Computed values

| Crystal | Case | Method | Remark | Quadrupole coupling constant C_Q of ¹¹⁵In [MHz] |
|---|---|---|---|---|
| a-InGaZnO4 (cooling rate 3 K/ps) | In atom (bonded to 5 O at 2.00 to 2.28 Å), undefected host, quenched structure no. 2 | LAK on r²SCAN geometries | such values missed their lab check, which had only other elements; a learned potential made the glass | -331 |